With r²SCAN, we obtain for Pb5Si4C3 in Pm (at 2 gigapascals) a V/N of 22.3 Å3/atom.